First-principles data

Calculations on a (100) slab of monoclinic titanium indium nitride (Ti3InN) (C2/m) (13.3 Å film) with DFT-r2SCAN yield a surface energy γ of 1.68 J m⁻².
With PET-OMat-S (machine-learned potential), we obtain for a (010) slab of monoclinic lead tin telluride (Pb5SnTe6) (C2/m) (20.4 Å film) a surface energy γ of 0.26 J m⁻².
With DFT-r2SCAN, we obtain for the (110) surface of CoCuAl2 (Fm-3m) (6.1 Å film) a surface energy γ of 1.60 J m⁻².
Calculations on a (11-20) slab of trigonal NiP2Si (P3m1) (8.6 Å film) with HSE03 (remark: doubtful: it includes the strain energy of another functional's geometry) yield a surface energy γ of 0.89 J m⁻².
Calculations on a (11-20) slab of rhombohedral potassium zirconium telluride (KZrTe2) (R3m) (6.1 Å film) with MACE-MPA-0 (machine-learned potential) yield a surface energy γ of 0.32 J m⁻².
With DFT (LDA), we obtain for a (100) slab of tetragonal Hf-Zr-Sn compound HfZrSn (P4/nmm) (10.2 Å film) (remark: doubtful: it includes the strain energy of another functional's geometry) a surface energy γ of 2.06 J m⁻².
With DFT-r2SCAN, we obtain for a (10-10) slab of trigonal Rh-Pt compound Rh2Pt7 (P-31m) (12.4 Å film) a surface energy γ of 2.20 J m⁻².
With BLYP, we obtain for a (010) slab of monoclinic N5OZr6 (C2/m) (14.5 Å film) (remark: doubtful: it includes the strain energy of another functional's geometry) a surface energy γ of 2.47 J m⁻².
Calculations on a (100) slab of orthorhombic calcium titanium nitride (CaTi2N3) (Immm) (9.9 Å film) with PET-MAD-S 1.6 (machine-learned potential) yield a surface energy γ of 1.74 J m⁻².
With DFT-r2SCAN, we obtain for a (010) slab of monoclinic Pd-Au-Ag compound PdAuAg4 (C2/m) (6.1 Å film) a surface energy γ of 1.16 J m⁻².
With PET-OMat-S+D3(BJ) (machine-learned potential), we obtain for a (100) slab of orthorhombic mercury zinc telluride (HgZnTe2) (Pna21) (11.5 Å film) a surface energy γ of 0.32 J m⁻².
With MACE-MPA-0 (machine-learned potential), we obtain for a (311) slab of L12 Ir3Ta (3.5 Å film) a surface energy γ of 3.00 J m⁻².
With EAM (force field), we obtain for a (110) slab of tetragonal Ta-W-Mo compound Ta3W4Mo (P4/mmm) (11.3 Å film) a surface energy γ of 2.24 J m⁻².
With r²SCAN+SOC, we obtain for the (11-20) surface of BaLaPd2Sb2 (P-3m1) (6.8 Å film) (remark: doubtful: it includes the strain energy of another functional's geometry) a surface energy γ of 0.96 J m⁻².
With DFT-HSE06, we obtain for a (100) slab of orthorhombic Ni-Au-Zn compound Ni2AuZn (Pmmn) (6.4 Å film) (remark: doubtful: it includes the strain energy of another functional's geometry) a surface energy γ of 1.39 J m⁻².
With DFT-HSE06, we obtain for the (010) surface of BaSrCrO4 (P21/m) (5.8 Å film) a surface energy γ of 0.47 J m⁻².
With DFT-HSE06, we obtain for the (10-10) surface of HfPtGe (P-62m) (17.4 Å film) (remark: doubtful: it includes the strain energy of another functional's geometry) a surface energy γ of 2.29 J m⁻².
With DFT-PBEsol, we obtain for a (010) slab of monoclinic CGeSi2 (C2/m) (5.3 Å film) a surface energy γ of 0.91 J m⁻².
Calculations on the (10-10) surface of RuB (P63/mmc) (4.9 Å film) with DFT-r2SCAN yield a surface energy γ of 2.34 J m⁻².
With DFT-PBEsol, we obtain for the (110) surface of TiTaNbMo6 (Fmm2) (8.6 Å film) a surface energy γ of 3.18 J m⁻².
With r²SCAN+SOC, we obtain for a (001) slab of orthorhombic Sc-Pd-Ga compound ScPdGa (Pnma) (11.2 Å film) a surface energy γ of 1.89 J m⁻².
Calculations on the (110) surface of MnP-type WP (Pnma) (8.4 Å film) with BEEF-vdW (remark: doubtful: it includes the strain energy of another functional's geometry) yield a surface energy γ of 2.33 J m⁻².
With DFT-r2SCAN, we obtain for a (100) slab of tetragonal copper indium iron selenide (Cu2InFeSe4) (I-42m) (8.5 Å film) a surface energy γ of 0.71 J m⁻².
With HSE12s, we obtain for a (110) slab of tetragonal Sr-Ca-Zn compound Sr3CaZn2 (P4/mmm) (10.9 Å film) (remark: doubtful: it includes the strain energy of another functional's geometry) a surface energy γ of 0.47 J m⁻².
Calculations on a (11-20) slab of rhombohedral Sc-Pd-Sn compound Sc2Pd3Sn2 (R3m) (6.8 Å film) with DFT (LDA) (remark: doubtful: it includes the strain energy of another functional's geometry) yield a surface energy γ of 1.54 J m⁻².
With PET-OMat-S (machine-learned potential), we obtain for a (100) slab of tetragonal La-Ag-Ga compound La6AgGa (I4/mmm) (5.3 Å film) a surface energy γ of 0.57 J m⁻².
With DFT-HSE06, we obtain for a (100) slab of orthorhombic Hf-Ti-Bi compound HfTiBi (Pnma) (10.9 Å film) (remark: doubtful: it includes the strain energy of another functional's geometry) a surface energy γ of 1.81 J m⁻².
Calculations on a (110) slab of tetragonal Hf-Cu-Zn compound Hf4CuZn3 (P4/mmm) (9.1 Å film) with PET-OMAD-S (machine-learned potential) yield a surface energy γ of 1.87 J m⁻².
Calculations on a (100) slab of tetragonal V-Ga compound V3Ga2 (P4/mbm) (6.5 Å film) with BEEF-vdW (remark: doubtful: it includes the strain energy of another functional's geometry) yield a surface energy γ of 2.28 J m⁻².
Calculations on a (11-20) slab of trigonal zirconium titanium platinum silicide (ZrTi2Pt3Si3) (P3m1) (8.4 Å film) with SevenNet-0 (machine-learned potential) yield a surface energy γ of 1.41 J m⁻².
With HSE12, we obtain for a (010) slab of orthorhombic Ta-Nb-Mo compound TaNbMo2 (Cmm2) (4.6 Å film) (remark: doubtful: it includes the strain energy of another functional's geometry) a surface energy γ of 2.91 J m⁻².
With DFT-HSE06, we obtain for the (100) surface of Cu2InAlS2Se2 (C2) (13.8 Å film) a surface energy γ of 0.88 J m⁻².